At the transition-state theory on r2SCAN+rVV10 (no better than guessing on published processes) level, the initial uptake of bis(ethylcyclopentadienyl)ruthenium after the inhibitor butylphosphonic acid (100 Pa; a layer with a one-molecule gap in each cell wherever it stays, which leaves SiOCH with none) on Cu(111) (bare) versus SiOCH, represented by methylated amorphous SiO$_2$ with 2.8 Si–CH$_3$ and 1.4 OH per nm² (precursor supplied at 10 Pa) (remark: this method missed its lab check on sticking probabilities; first steps on ideal surfaces, not a film's selectivity; one patch of a glass that a learned potential made; the limits are for a further step that takes 1 s or no time; the slab may have a lower form; this approach missed its lab check on selectivity; uptake on Cu(111) is rough; uptake on SiOCH may be too high) shows a lower limit of the common logarithm of the Cu(111)-to-SiOCH uptake-rate ratio at 150 °C of -9.9 and a maximum log10 ratio of uptake rates, Cu(111) over SiOCH, at 150 °C (upper bound) of -6.0.